First-principles data

HSE06 gives calcium yttrium bismuth selenide (CaYBiSe4) [P2/m, monoclinic] a calculated min. direct gap of 2.01 eV and a bandgap calculated with spin–orbit coupling (SOC) of 1.63 eV. r2SCAN gives strontium gallium bromide (SrGa2Br6) [R3, rhombohedral] a calculated energy gap of 3.64 eV. r2SCAN predicts that a neutral N vacancy in Zr6ON [R32] has a change in net magnetic moment per vacancy of 0.00 μB. RPBE gives a (0001)-oriented surface of indium telluride (In3Te4) [R-3m, rhombohedral] a *CO adsorption energy ΔE from RPBE of -0.01 eV and a RPBE adsorption energy difference (CO minus COOH) of -0.72 eV. r2SCAN+U+rVV10 predicts that chromium(III) metaphosphate [Cc, monoclinic] has a D_calc of 3.09 g/cm³ and an energy above the lowest-energy combination of other phases of -34 meV per atom. r2SCANh predicts that ordered inverse spinel dizinc titanate has a calculated min. direct gap of 3.79 eV, a D_calc of 5.38 g/cm³ and an energy above the lowest-energy combination of other phases of 9 meV per atom. When Zn2TiO4 (cubic inverse spinel, Fd-3m) is measured, the optical gap is 3.44 eV (direct Tauc plot, phase assigned within multiphase powder, diffuse reflectance Tauc plot). When Zn2TiO4 (spinel, Fd-3m) is measured, the density is 5.12 g/cm³. r2SCAN gives niobium nickel boride (NbNi2B2) [Pmmn, orthorhombic] (remark: the magnetic order is undecided) a maximum on-site magnetic moment of 0.67 μB, a magnetisation μ0M of 0.00 T, an absolute spin polarisation at the Fermi level of 0.00 % and a min(E_non-FM) − EFM of -1 meV per magnetic atom. HSE06 predicts that copper beryllium gallium selenide (CuBeGaSe3) [Cm, monoclinic] has a calculated min. direct gap of 1.79 eV and a bandgap calculated with spin–orbit coupling (SOC) of 1.77 eV. r2SCAN predicts that scandium magnesium oxide (Sc2MgO) [P63/mmc, hexagonal] has a volume per atom of 17.4 Å3/atom. r2SCAN+U gives strontium copper zinc fluoride (Sr8Cu7ZnF32) [Immm, orthorhombic] (remark: the magnetic order is undecided) a net magnetization of 0.02 Bohr magnetons per atom. r2SCAN gives full-Heusler MnRu2Sn a formation energy from the elements of -0.22 eV per atom. r2SCAN+D4 gives LiYI4 [P2/m] a volume per atom of 37.8 Å3/atom. optB86b-vdW gives yttrium platinum selenide (Y4PtSe3) [I4/mmm, tetragonal] a formation energy from the elements of -1.68 eV per atom. r2SCAN+rVV10 predicts that copper zinc gallium telluride (CuZn2GaTe4) [I-4, tetragonal] has a D_calc of 5.85 g/cm³, an energy above the lowest-energy combination of other phases of 6 meV per atom and an atomization energy per atom of 2.99 eV per atom. r2SCAN+rVV10 predicts that In36NiSe18Te17 [P3m1, trigonal] has a net magnetization of 0.00 Bohr magnetons per atom. r2SCAN gives the Fe-Co-Sn compound FeCoSn4 [I422, tetragonal] a volume per atom of 19.0 Å3/atom. r2SCAN gives CuDy2Ge2O8 [Cm, monoclinic] (remark: 4f moments left out) a maximum on-site magnetic moment of 0.65 μB, a magnetisation μ0M of 0.00 T and a min(E_non-FM) − EFM of -3 meV per magnetic atom. r2SCAN predicts that the Sc-Zr-Sn compound ScZr2Sn [P4/mmm, tetragonal] (remark: the magnetic order is undecided) has a net magnetization of 0.00 Bohr magnetons per atom. HSE06 with spin-orbit coupling where it matters, over all directions gives actinium uranium oxide (Ac3UO7) [Cmcm, orthorhombic] (remark: without spin-orbit coupling) a CBM effective mass of 3.90 m0. r2SCAN predicts that a (001)-oriented surface of Gd-Ni-Bi compound Gd5Ni2Bi [I4/mcm, tetragonal] (remark: on the Gd side of (001), next to Gd) has a r2SCAN dissociative adsorption energy of H2 (adjacent fragments) of -1.61 eV. r2SCAN gives cubic SrTiO3 [Pm-3m] an equilibrium crystal shape (ECS) elongation of 1, a degree of flatness of the equilibrium particle shape of 1, a fraction of the Wulff shape covered by the predominant {hkl} family of 45 %, a ⟨γ⟩_Wulff of 1.244 J/m^2, a nanoparticle formation energy (size 5 nm) of -3.340 eV per atom and a sphericity of the equilibrium crystal shape of 0.98. r2SCAN predicts that PbCu16B14PoSe32 [I-4] has a formation energy from the elements of -0.10 eV per atom. r2SCAN predicts that the Nd-Ni-Rh compound Nd2Ni5Rh5 [Pmmm, orthorhombic] has a volume per atom of 15.3 Å3/atom. r2SCAN gives YHf3Ir2 [Pmc21] a bulk modulus K of 132 GPa. r2SCAN+rVV10 predicts that O2Sb2Se [I4/mmm, tetragonal] has a volume per atom of 16.7 Å3/atom. the study of adsorption in the RPA (on RPBE's orbitals and r2SCAN+rVV10's structures) predicts that the (110) chalcopyrite magnesium germanium diarsenide surface (sites: 1) has an E_ads(H) from the RPA of 0.19 eV. r2SCAN predicts that GdMgAu [P-62m] (remark: the magnetic order is undecided) has a maximum on-site magnetic moment of 7.23 μB, a magnetisation μ0M of 1.31 T, an absolute spin polarisation at the Fermi level of 3 % and a min(E_non-FM) − EFM of -3 meV per magnetic atom. r2SCANh gives Ag16Zn8WSi7O32 [P1] a volume per atom of 13.3 Å3/atom. HSE06 with spin-orbit coupling where it matters, at 300 K predicts that Zn2TaN3 [Cmc21] has a density of states effective mass for electrons mde with the HSE06 hybrid functional of 0.87 m0. r2SCAN gives zircon-type samarium orthovanadate (remark: 4f moments left out) a net magnetization of 0.00 Bohr magnetons per atom. HSE06 predicts that sodium strontium gallium antimonide (Na3Sr3GaSb4) [P63mc, hexagonal] has a calculated min. direct gap of 0.83 eV, a bandgap calculated with spin–orbit coupling (SOC) of 0.69 eV, a D_calc of 4.10 g/cm³ and an energy above the lowest-energy combination of other phases of -18 meV per atom. HSE06, as a correction to r2SCAN+rVV10 gives the (10-10) surface of Er3NiGaS7 [P63] (remark: 4f levels left out) an ionization potential from the HSE06 hybrid functional of 6.37 eV and an EA (HSE06, most stable surface) of 3.59 eV.